Simulation summary

LiTaOsPb (space group F-43m) by WC => hole effective mass mh* harmonically averaged over directions 0.487 mₑ, polycrystalline shear modulus in the Voigt-Reuss-Hill approximation 63.11 GPa, Young's modulus (Voigt–Reuss–Hill average) 168.7 GPa, stiffness matrix element C11 229.1 GPa, stiffness matrix element C12 143.3 GPa
Al2SiS (space group I-42d) by PBEsol => hole effective mass mh* harmonically averaged over directions 0.584 mₑ, polycrystalline shear modulus in the Voigt-Reuss-Hill approximation 33.15 GPa, Young's modulus (Voigt–Reuss–Hill average) 85.72 GPa, stiffness matrix element C11 95.67 GPa, stiffness matrix element C12 58.26 GPa
Ag4Zn2SnGeS8 (space group P1) by r2SCAN => hole effective mass mh* harmonically averaged over directions 0.474 mₑ, frequency of the highest optical mode at Γ in the computed cell 375.2 cm^-1, alloy formation enthalpy from the Pc parent compounds Ag2ZnSnS4 and Ag2ZnGeS4 2.232 meV atom⁻¹
InAl2B2N5 (space group Imm2) by SCAN (remark: doubtful) => hole effective mass mh* harmonically averaged over directions 0.769 mₑ